| crystal | symmetry | functional | density of states within about 0.2 eV of the Fermi energy [states/eV per atom] | ⟨vF⟩ [10⁵ m/s] |
|---|---|---|---|---|
| Hf2MoAg | P4/mmm | r2SCAN+SOC | 0.751 | 4.097 |